When hexagonal LaSb (P6₃/mmc) is calculated with LDA, the density of states within about 0.2 eV of the Fermi level is 0.248 states/eV per atom, the mean Fermi velocity is 4.149 10⁵ m/s and the energy relative to the P4/mmm structure is -96.72 meV/atom.